{"compound": "Fe2GeO5", "space_group": "P-1", "method": "r2SCAN+U", "electrons per atom (filled shells, O 2p)": 5.1, "band centre from the valence band top (filled shells, O 2p) [eV]": -3.07}
{"compound": "Nb₂Te", "space_group": "#12", "method": "r²SCAN", "volume [Å³ per atom]": 20.9}
{"compound": "Ti₆SnN", "space_group": "#166", "method": "r²SCAN", "reflectance (450 nm) [%]": 51, "reflectance (550 nm) [%]": 62, "reflectance (633 nm) [%]": 60, "reflectance (650 nm) [%]": 59}
{"compound": "Y₂CuAu₃Ga₄", "space_group": "#115", "method": "r²SCAN", "mean Bader basin volume (Y) [Å³]": 16.4, "mean Bader basin volume (Cu) [Å³]": 15.9, "mean Bader basin volume (Au) [Å³]": 25.8, "mean Bader basin volume (Ga) [Å³]": 15.9}
{"compound": "TmOsB4", "space_group": "Pbam", "system": "189Os Mössbauer spectrum", "method": "r²SCAN", "isomer shift against a source of ¹⁸⁹Ir (Os) [mm/s]": 0.11}
{"compound": "La₃Rh₈In", "space_group": "#160", "method": "r²SCAN", "absorption of a small sphere in water (400 to 700 nm) [μm²/μm³]": 14, "absorption of a small sphere in water (700 to 1350 nm) [μm²/μm³]": 3.5}
{"compound": "CdInSnS₄", "space_group": "#74", "method": "r²SCAN", "states at Fermi level with spin-orbit coupling [per eV per atom]": 0.35}
{"compound": "Ca4ZrTi3Ge4O20", "space_group": "P-1", "method": "r²SCAN", "electrons per atom (filled shells, Ge 4p)": 1.0, "band centre from the valence band top (filled shells, Ge 4p) [eV]": -4.00, "electrons per atom (filled shells, O 2p)": 5.0, "band centre from the valence band top (filled shells, O 2p) [eV]": -2.14}
{"compound": "Sr₂CuGa", "space_group": "#160", "method": "r2SCAN+rVV10", "remark": "metallic, and in good metals electrons carry most of the heat", "electronic thermal conductivity by Wiedemann Franz at 300 K (r2SCAN) [W/(m K)]": 16, "bulk over shear modulus": 2.20, "longitudinal sound speed [km/s]": 3.03, "transverse sound speed [km/s]": 1.61, "mean sound speed [km/s]": 1.80, "Debye temperature [K]": 167, "minimum lattice thermal conductivity [W/(m K)]": 0.34}
{"compound": "FePt₆Ga", "space_group": "#123", "method": "r²SCAN", "electrons per atom (filled shells, Ga 4p)": 2.2, "band centre from the Fermi level (filled shells, Ga 4p) [eV]": -5.01}
{"compound": "Sr₂ZrWO₆", "space_group": "#2", "method": "r2SCAN+U", "nearest neighbours (W–O) [Å]": 2.01, "nearest neighbours (Zr–O) [Å]": 2.08, "nearest neighbours (Sr–O) [Å]": 2.55}
{"compound": "MgAsS₂Br", "space_group": "#12", "method": "r2SCAN+rVV10", "electron mass (along b) [m_e]": 0.17, "electron mass (at 23° from [101]) [m_e]": 1.9, "electron mass (at 8° from [10−1]) [m_e]": 6.0}
{"compound": "AcSBr", "space_group": "P21/c", "method": "r2SCAN+rVV10", "distance to the next valence band [eV]": 0.00}
{"compound": "Nb5Ge3B", "space_group": "P63/mcm", "method": "r²SCAN", "interband ε2 (0.5 eV)": 72, "interband ε2 (0.75 eV)": 60, "interband ε2 (1 eV)": 43, "interband ε2 (1.25 eV)": 31, "interband ε2 (1.5 eV)": 25, "interband ε2 (2 eV)": 22}
{"compound": "NiAgBi2", "space_group": "P-3m1", "method": "r²SCAN", "field gradient Vzz (Ni) [×10²¹ V/m²]": -1.86, "field gradient's asymmetry (Ni)": 0.00, "quadrupole coupling size (Ni) [MHz]": 7.27, "highest NQR line (Ni) [MHz]": 3.64, "field gradient Vzz (Ag) [×10²¹ V/m²]": -7.78, "field gradient's asymmetry (Ag)": 0.00}
{"compound": "Nd₂Cu(SO₄)₂(TeO₃)₂", "space_group": "#2", "method": "r2SCAN+U", "electrons per atom (filled shells, Te 5p)": 1.9, "band centre from the valence band top (filled shells, Te 5p) [eV]": -3.90, "electrons per atom (filled shells, S 3p)": 1.2, "band centre from the valence band top (filled shells, S 3p) [eV]": -6.43, "electrons per atom (filled shells, O 2p)": 4.9, "band centre from the valence band top (filled shells, O 2p) [eV]": -2.79}